a-SiO2 with a surface OH coverage of 4.1 per nm², reaction [C5H8O2]H* + RuO4 → [C5H8O2]ORuO2(OH)* at a full inhibitor layer of pivalic acid (bound by tBuCOOH + OH* → C5H9O2* + H2O; 2.8 per nm²), at a gas pressure of 10 Pa, in a 1.45 nm² simulation cell | transition-state theory on rev-vdW-DF2//r2SCAN+rVV10 (remark: not checked against measurements; one patch of a glass that a learned potential made; the slab has a lower form; with estimated vibrations) | activation energy of the reaction from the adsorbed state, from the local Arrhenius slope at 250 °C 1.25 eV | log10[k(250 °C)/s⁻¹] for the adsorbed precursor state reacting 0.1 | decadic logarithm of the reverse reaction rate constant, k in s⁻¹, at 250 °C -3.4 | log10 of the reaction probability at 250 °C -12.0